Si<sub>27</sub>C<sub>18</sub>O<sub>45</sub>H<sub>54</sub> model of organosilicate glass (SiCOH) with a methyl-to-silicon ratio of 2:3, one N2 molecule, at the bottleneck of one simulation cell, centered 2.03 Å from the nearest atom of the unperturbed glass, shortest guest–host contact N···H 2.57 Å; PBE0-D3(BJ) on r2SCAN+rVV10 geometries (remark: not checked against measurements; the glass is a bond-switching model; what the saddle joins is unconfirmed; one of the path's saddles is unconfirmed, so the barrier may be too low; the top is approximate, as no saddle converged); percolation barrier for permeation through the glass, measured from the free gas 0.03 eV; migration energy E<sub>m</sub> (deepest site to the peak of the lowest-barrier path across the glass) 0.25 eV
densified glassy SiO<sub>2</sub>, one Ar atom, single-cell bottleneck in a ring containing 8 silicon and 8 oxygen atoms, center-to-nearest-atom distance 1.9 Å in the pristine glass, closest approach 2.49 Å between Ar and O; PBE0-D3(BJ) on r2SCAN+rVV10 geometries (remark: not checked against measurements; the glass is a bond-switching model); percolation barrier for permeation through the glass, measured from the free gas 1.64 eV; migration energy E<sub>m</sub> (deepest site to the peak of the lowest-barrier path across the glass) 1.82 eV